* zinc blende aluminium arsenide [F-43m], O dopant on an As site next to a Be dopant on an Al site, charge 0, C3v symmetry, local vibrational mode: the 4th highest of 7, mostly of atoms other than the defect's O and Be, 2-fold degenerate, in a phonon gap: r2SCAN (remark: its lab check passed, but had no case like this) harmonic vibrational frequency 311 1/cm
* Si(100)-(2×1):H,OH (one of each per dimer, OH at the same end of every dimer in a row), band of the Si-O stretch of OH bonded to Si (mixed with the bend of OH bonded to Si; one mode per cell) at the reacting site after the step O-H* + HfCl4 → O-HfCl3* + HCl, lateral cell size 1.2 nm²: r2SCAN+rVV10 (remark: the product may have lower forms) harmonic frequency 804 1/cm, harmonic frequency ω of the deuterated analog (D for H) 824 1/cm
* α-cristobalite SiO2(101) slab bearing 4.9 single silanols (≡Si-OH) per square nanometer of surface, band of the antisymmetric Si-O stretch of O bonded to two Si (one mode per cell) at the reacting site before the step O-SiH3* + H2O → O-SiH2(OH)* + H2 (earlier: SiH3(NiPr2) binds at O-H and loses NiPr2 as HNiPr2), lateral cell size 1.6 nm²: r2SCAN+rVV10 (remark: such values missed their lab check in r2SCAN+rVV10) harmonic frequency 1162 1/cm, harmonic frequency ω of the deuterated analog (D for H) 1154 1/cm
* bare Ir(111), band of the rock of CH3 bonded to Pt (mixed with the bend of CH bonded to two C and Pt; 5 modes per cell) at the reacting site after the step Pt(MeCp)Me3 → Pt(MeCp)Me2* + Me*, 1.0 nm² cell: r2SCAN+rVV10 (remark: such values missed their lab check in r2SCAN+rVV10; other bonds also changed, which the equation doesn't show; the product may have lower forms) intensity-weighted band center in the harmonic approximation 808 1/cm, harmonic frequency ω of the deuterated analog (D for H) 599 1/cm
* Si0.5Ge0.5(100) with OH on the Si atom and H on the Ge atom of every dimer, alternating sides along the row, band of the Ge-H stretch of GeH bonded to Ge and two Si (one mode per cell) at the reacting site after the step O-H* + MoO2Cl2 → O-MoO2Cl* + HCl, lateral cell size 1.2 nm²: PBEsol (remark: one random arrangement of the alloy; the product may have lower forms) harmonic frequency 2028 1/cm
* ZB gallium(III) arsenide, Sn dopant on a Ga site next to a N dopant on an As site, charge 0, C3v symmetry, local vibrational mode: the highest of 2, 2-fold degenerate: PBEsol at r2SCAN's lattice harmonic vibrational frequency (64-site supercell, single k-point) 443 1/cm
* clean Ru(0001), band of the symmetric stretch of H bonded to B and Ru (the higher in wavenumber of 2 such; one mode per cell) at the reacting site after the step BH3 → BH2* + H*, lateral cell size 1.0 nm²: r2SCAN+rVV10 (remark: such values missed their lab check in r2SCAN+rVV10; the product may have lower forms) harmonic frequency 1890 1/cm, harmonic frequency ω of the deuterated analog (D for H) 1397 1/cm
* wurtzite GaN [P63mc], B on Ga's site next to Mn on Ga's site, charge -1, C1 symmetry, local vibrational mode: the 2nd highest of 7: HSE06 at r2SCAN's lattice (remark: may lie within the host's longitudinal optical band) harmonic vibrational frequency 772 1/cm
* hafnium dioxide [Pca2_1], Mg dopant on a Hf site next to a C dopant on an O site, charge +4, at a 4-fold site of O, C1 symmetry, local vibrational mode: the 2nd highest of 4: RPBE at r2SCAN's lattice (remark: its lab check passed, but had no case like this) harmonic vibrational frequency 1344 1/cm
* hydroxylated h-La2O3(0001) (10.0 OH nm⁻²), band of the O-H stretch of OH bonded to three La (the higher in wavenumber of 2 such; 3 modes per cell) at the reacting site before the step O-H* + MoO2Cl2 → O-MoO2Cl* + HCl, lateral cell size 1.2 nm²: rev-vdW-DF2 (remark: such values missed their lab check in r2SCAN+rVV10; one of several forms of this termination) intensity-weighted band center in the harmonic approximation 3690 1/cm
* clean β-Si3N4(0001) surface, band of the C-C stretch of CH3 bonded to C (mixed with the rock of CH3 bonded to C; the highest in wavenumber of 3 such; 4 modes per cell) at the reacting site after the step Hf(NEtMe)4 → Hf(NEtMe)3* + NEtMe*, lateral cell size 1.5 nm²: rev-vdW-DF2 (remark: such values missed their lab check in r2SCAN+rVV10; the product may have lower forms) intensity-weighted band center in the harmonic approximation 1038 1/cm
* bare Mo(110), band of the symmetric N-C stretch of CH3 bonded to N (one mode per cell) at the reacting site after the step SiMe3(NMe2) → SiMe3* + NMe2*, 1.1 nm² cell: r2SCAN+rVV10 (remark: such values missed their lab check in r2SCAN+rVV10; the product may have lower forms) harmonic frequency 918 1/cm, harmonic frequency ω of the deuterated analog (D for H) 793 1/cm
* β-Ga2O3 [C2/m], Li on Ga's site next to Si on Ga's site, charge +1, at a 4-fold site of Ga, C1 symmetry, local vibrational mode: the 2nd highest of 3, mainly a stretch of O-Si: PBEsol at r2SCAN's lattice (remark: its lab check passed, but had no case like this; may lie within the host's longitudinal optical band) harmonic vibrational frequency 827 1/cm
* amorphous InGaZnO4 surface with 6.9 OH groups per nm², gain peak (mostly the rock of CH3 bonded to C) in the infrared difference spectrum (after less before, reacting groups only, field normal to the surface, 20 cm-1 line width) of the step O-H* + Si(OEt)4 → O-Si(OEt)3* + EtOH, lateral cell size 1.2 nm²: r2SCAN+rVV10 (remark: such values missed their lab check in r2SCAN+rVV10; one small patch, and a learned potential made the glass; the product may have lower forms) harmonic frequency 1185 1/cm
* wurtzite ZnO [P63mc], S on O's site next to a vacancy of O, charge 0, Cs symmetry, local vibrational mode: the 3rd highest of 3, in a phonon gap: r2SCAN (remark: its lab check passed, but had no case like this) harmonic vibrational frequency 341 1/cm, harmonic vibrational wavenumber after ³²S → ³⁴S isotopic substitution at the S atom of the defect 334 1/cm
* 3C-carborundum [F-43m], B dopant on a Si site next to a B dopant on a C site, 3C polytype, charge -1, C3v symmetry, local vibrational mode: the 2nd highest of 2, 2-fold degenerate, in a phonon gap: RPBE at r2SCAN's lattice (remark: its lab check passed, but had no case like this) harmonic vibrational frequency 720 1/cm
* h-BN [P63/mmc], C on B's site next to a vacancy of B, at the measured lattice, charge -1, Cs symmetry, local vibrational mode: the only one, mainly a stretch of N-C: RPBE harmonic vibrational frequency 1641 1/cm
* hydroxylated α-Al2O3(0001) slab bearing 15.3 bridging OH per square nanometer of surface, band of the O-H stretch of OH bonded to two Al (the higher in wavenumber of 2 such; 3 modes per cell) at the reacting site before the step Ru(dmbd)(CO)3 → Ru(dmbd)(CO)2* + CO (dmbd = 2,3-dimethylbutadiene), lateral cell size 1.4 nm²: r2SCAN+rVV10 (remark: such values missed their lab check in r2SCAN+rVV10) intensity-weighted band center in the harmonic approximation 3865 1/cm, anharmonic vibrational frequency in the Morse approximation 3678 1/cm, harmonic frequency ω of the deuterated analog (D for H) 2813 1/cm